Formula & Space group & System & Functional & Remark & Result \\
\hline
tetragonal LaVO₄ & - & +2% (100) biaxial strain & r²SCAN & doubtful & directional harmonic mean hole mass ⟨1/mh*⟩⁻¹ 1.540 m0 \\
Al₂B₃N₄P & #44 & - & GGA-PBEsol & doubtful & directional harmonic mean hole mass ⟨1/mh*⟩⁻¹ 0.393 m0 \\
CdZnNbVO₇ & #1 & - & r²SCAN+rVV10 & - & directional harmonic mean hole mass ⟨1/mh*⟩⁻¹ 2.568 m0 \\
Mo4SeTe7 & P3m1 & - & r²SCAN & - & directional harmonic mean hole mass ⟨1/mh*⟩⁻¹ 1.473 m0 \\
GaAlN₂ & #156 & (0001) biaxial strain, ε∥ = +1%, ε⊥ = 0 & r²SCAN & - & directional harmonic mean hole mass ⟨1/mh*⟩⁻¹ 1.550 m0 \\
Ag₂AlGaS₄ & #82 & - & GGA-PBEsol & - & directional harmonic mean hole mass ⟨1/mh*⟩⁻¹ 0.525 m0; GH 21.52 GPa; isotropic Young's modulus in the Voigt–Reuss–Hill (VRH) scheme 58.84 GPa; C11 94.97 GPa; C12 65.81 GPa \\
K₃TiF₇ & #127 & - & GGA-PBEsol & doubtful & directional harmonic mean hole mass ⟨1/mh*⟩⁻¹ 6.438 m0 \\
CsI & Fm-3m & - & PBE+D3 & - & directional harmonic mean hole mass ⟨1/mh*⟩⁻¹ 1.359 m0 \\
SnSi₅C₆ & #8 & - & GFN1-xTB (tight binding) & - & directional harmonic mean hole mass ⟨1/mh*⟩⁻¹ 0.889 m0; GH 124.2 GPa; isotropic Young's modulus in the Voigt–Reuss–Hill (VRH) scheme 307.9 GPa \\
PbTiO₃ & #221 & using the PbZrO₃ cell parameters & LDA & doubtful & directional harmonic mean hole mass ⟨1/mh*⟩⁻¹ 1.673 m0 \\
Na2Bi2Te3Se & Imm2 & - & GGA-PBE & doubtful & directional harmonic mean hole mass ⟨1/mh*⟩⁻¹ 0.295 m0 \\
Cd₅Zn₂SSe₆ & #160 & +3% (101̄0) biaxial strain & GGA-PBEsol & - & directional harmonic mean hole mass ⟨1/mh*⟩⁻¹ 0.164 m0; strain energy Es 11.79 meV/atom; half-trace of the in-plane stress tensor (compression negative) 2.400 GPa \\
MgZn₂Se₃ & #156 & - & GGA-PBEsol & - & directional harmonic mean hole mass ⟨1/mh*⟩⁻¹ 0.282 m0; GH 22.28 GPa; isotropic Young's modulus in the Voigt–Reuss–Hill (VRH) scheme 59.27 GPa; C11 94.53 GPa; C12 42.13 GPa \\
MoWTe₄ & #187 & - & TPSS & doubtful & directional harmonic mean hole mass ⟨1/mh*⟩⁻¹ 1.399 m0 \\
Ga₂TeSe & #186 & - & vdW-DF-C09 & - & directional harmonic mean hole mass ⟨1/mh*⟩⁻¹ 0.140 m0 \\
Y₂HfGeO₇ & #8 & - & r²SCAN & doubtful & directional harmonic mean hole mass ⟨1/mh*⟩⁻¹ 3.894 m0 \\
Zn₂InGa₃O₈ & #166 & using the Zn₂InAl₃O₈ cell parameters & GGA-PBEsol & doubtful & directional harmonic mean hole mass ⟨1/mh*⟩⁻¹ 2.564 m0 \\
Mg₂HfZrO₆ & #87 & - & GGA-PBE & doubtful & directional harmonic mean hole mass ⟨1/mh*⟩⁻¹ 0.826 m0 \\
InNO4 & P3121 & - & r²SCAN & doubtful & directional harmonic mean hole mass ⟨1/mh*⟩⁻¹ 6.820 m0 \\
LaBiAl₂O₆ & #146 & - & LDA & doubtful & directional harmonic mean hole mass ⟨1/mh*⟩⁻¹ 2.403 m0 \\
ZrSiC2 & R3m & -0.8% uniaxial strain along [0001] & GGA-PBE & - & directional harmonic mean hole mass ⟨1/mh*⟩⁻¹ 0.773 m0; strain energy Es 0.825 meV/atom; axial stress under uniaxial loading (tensile positive) -2.462 GPa \\
InGaS3 & C2/m & - & rev-vdW-DF2 & doubtful & directional harmonic mean hole mass ⟨1/mh*⟩⁻¹ 1.121 m0 \\
marcasite-type RuAs2 & Pnnm & +0.75% uniaxial strain along [010] & PBE+SOC & doubtful & directional harmonic mean hole mass ⟨1/mh*⟩⁻¹ 0.289 m0 \\
GeSi₂N₄ & #9 & -2% (001) biaxial strain & PBEsol+D3(BJ) & doubtful & directional harmonic mean hole mass ⟨1/mh*⟩⁻¹ 1.248 m0 \\